Computed values

acetylacetone (enol) adsorbed on bare In0.5Ga0.5As(110), coverage 0.69 per nm², intact by r²SCAN+rVV10 (remark: this method missed its lab check; the alloy is an ordered stand-in) -> binding energy to the surface (negative if bound) -1.09 eV